Q: What does r2SCAN+rVV10 give for a shorted capacitor of tetragonal (P4mm) KNbO3 (001) between LaO-ended LaNiO3(001) electrodes (17 cation planes thick, ending in NbO2, cubic perovskite LaNiO3 strained to fit the film, started as one domain, polarity named as it started) (remark: not checked against measurements; the film split into two opposed domains, so its polarization and field are only means; sensitive to the k-mesh; carriers spilled into the film in r2SCAN+rVV10, so barriers and fields reflect a pinned band edge, not the interface; rough, as the potential in the film isn't linear)?
A: The out-of-plane electric field in the film (negative when opposite to the polarization) is -0.1 MV/cm.